additional F atom in a-Ti₃₇Al₂₇C₃₆, in equilibrium with ideal F₂(g), most favorable site 50% filled, mean across cells by r²SCAN (remark: not checked against measurements; a site's energy may be too low, if the glass itself settled; a cell of the glass isn't fully settled; a most stable site has a host atom moved to another place, and a lower one may have been missed; the glass itself settled at a site, which makes this unsure; a learned potential made the glass) => log10 of the gas pressure in bar at 25 °C -130.2, log10 of the gas pressure in bar at 100 °C -102.3, log10 of the gas pressure in bar at 400 °C -53.1
an extra F atom in amorphous Hf41Si11N48, mean over cells, most stable site half filled in equilibrium with ideal F2 gas by RPBE on rescaled r²SCAN geometries (remark: not checked against measurements; a most stable site has a host atom moved to another place, and a lower one may have been missed; a learned potential made the glass) => log10 of the gas pressure in bar at 25 °C -148.0, log10 of the gas pressure in bar at 100 °C -116.6, log10 of the gas pressure in bar at 400 °C -61.1
additional Cl atom in a-Ru₃₇Ta₃₇N₂₆, in equilibrium with ideal Cl₂(g), most favorable site 50% filled, mean across cells by r²SCAN (remark: not checked against measurements; a most stable site has a host atom moved to another place, and a lower one may have been missed; a site's energy may be too low, if the glass itself settled; a learned potential made the glass) => log10 of the gas pressure in bar at 25 °C 2.7, log10 of the gas pressure in bar at 100 °C 4.0, log10 of the gas pressure in bar at 400 °C 6.1
an extra O atom in amorphous TaC, mean over cells, most stable site half filled in equilibrium with ideal triplet O2 gas by PBEsol on rescaled r²SCAN geometries (remark: not checked against measurements; the glass itself settled at a site, which makes this unsure; a most stable site has a host atom moved to another place, and a lower one may have been missed; a site's energy may be too low, if the glass itself settled; a learned potential made the glass) => log10 of the gas pressure in bar at 25 °C -122.0, log10 of the gas pressure in bar at 100 °C -95.6, log10 of the gas pressure in bar at 400 °C -48.9